We ran DFT (PBEsol) on diffusion of silicon along the Σ5 (210)[001] symmetrical tilt grain boundary in body-centered cubic tungsten (remark: the same calculation in r2SCAN missed its lab check) and found that its relative energy of substitutional Si, referenced to the most stable Si state there is 0.00 eV and its relative stability of the Si interstitial/interstitialcy (energy above the lowest-energy Si state there) is 2.13 eV.

When silicon diffusion along the coincidence-site-lattice interface between rhodium (111) and nitrogen-terminated TiN(111) (matched at 16:13 surface cells, rotated by 13.9°, TiN strained by -0.4% and -0.4%) is calculated with DFT (r2SCAN) (remark: this method missed its lab check; an idealized interface), the relative energy of substitutional Si, referenced to the most stable Si state there is 0.00 eV and the energy of the Si_Rh–v_Rh pair above the most favourable Si configuration there is 0.36 eV.

When Si diffusion along the coincidence interface of Ru(0001) with N-terminated TiN(111) (matched at 16:13 surface cells, rotated by 13.9°, TiN strained by 0.3% and 0.3%) is calculated with DFT (PBEsol) (remark: the same calculation in r2SCAN missed its lab check; an idealized interface), the relative energy of substitutional Si, referenced to the most stable Si state there is 0.00 eV and the energy of the Si_Ru–v_Ru pair above the most favourable Si configuration there is 1.06 eV.